Simulation summary

monoclinic NbZr5C5 (space group No. 12), Zr-site Mo (site 1 of 3), 1 out of 15 / DFT-r2SCAN / substitution energy E_sub: 1.67 eV
rhombohedral CuSr2O2Br (space group No. 166), Br-site I, 1 out of 4 / DFT-PBEsol / substitution energy E_sub: 0.74 eV
trigonal Ga2Pt2ScCa (space group No. 164), Sc-site Mg, 1 out of 6 / PET-OMat-S (machine-learned potential) / substitution energy E_sub: 0.96 eV
monoclinic AgY2NaSe4 (space group No. 10), Ag-site Co, 1 out of 4 / DFT-PBEsol / substitution energy E_sub: 1.08 eV
monoclinic Al2AuZr2 (space group No. 12), Au-site Ag, 1 out of 6 / r²SCAN+D3(BJ)-ATM / substitution energy E_sub: 1.23 eV
orthorhombic ordered In0.4Ga0.6Sb (space group No. 22), Ga-site Cd (site 2 of 2), 1 out of 9 / PBEsol+D3 (remark: doubtful: it includes the strain energy of another functional's geometry) / substitution energy E_sub: 0.71 eV
tetragonal CrLi2F6 (space group No. 136), Li-site Zn, 1 out of 8 / DFT-PBEsol / substitution energy E_sub: 1.02 eV
Ba2NiTe4O10Cl2 (space group P-1), N substituting for O (site 5 of 5), 1 in 20 / DFT-HSE06 (remark: doubtful: the cell isn't fully relaxed) / substitution energy E_sub: 4.81 eV
trigonal Pt2Ge (space group No. 157), Pt-site Au (11-fold site), 1 out of 18 / DFT-r2SCAN / substitution energy E_sub: 0.46 eV
chalcopyrite AgGaS2 (space group I-42d), Nb substituting for Ag, 1 in 8 / r²SCAN+rVV10 (remark: doubtful: it includes the strain energy of another functional's geometry) / substitution energy E_sub: 2.15 eV
trigonal Sn6Au2NiPd6 (space group No. 156), Sn-site In (site 4 of 6), 1 out of 18 / r²SCAN+SOC (remark: doubtful: it includes the strain energy of another functional's geometry) / substitution energy E_sub: -0.31 eV
tetragonal NiMn2Cr (space group No. 123), Cr-site W, 1 out of 8 / optB88-vdW (remark: doubtful: it includes the strain energy of another functional's geometry) / substitution energy E_sub: 0.35 eV
tetragonal In2AgAu9 (space group No. 123), Au-site Pd (site 2 of 4), 1 out of 18 / MS-PBEl (remark: doubtful: it includes the strain energy of another functional's geometry) / substitution energy E_sub: -0.75 eV
cubic AlCa3O (space group No. 221), Ca-site Ta, 1 out of 24 / DFT (LDA) (remark: doubtful: it includes the strain energy of another functional's geometry) / substitution energy E_sub: 2.43 eV
ThRh4B4 (space group P42/nmc), Gd substituting for Th, 1 in 4 / DFT-PBEsol / substitution energy E_sub: 0.09 eV
monoclinic La4SiAs2Se (space group No. 10), Si-site Bi, 1 out of 4 / SevenNet-l3i5 (machine-learned potential) / substitution energy E_sub: -0.99 eV